DFT results

r2SCAN run on CrB4 (Immm), [100] axis strained uniaxially by -1.6% finished: maximum first-shell B–neighbour separation r_max = 1.851 angstrom, mean ε_trans = 0.220 %
r2SCAN run on orthorhombic RuB2, +0.5% biaxial strain parallel to (100) finished: maximum first-shell B–neighbour separation r_max = 1.886 angstrom, relative change in the (100) interplanar spacing = -0.344 %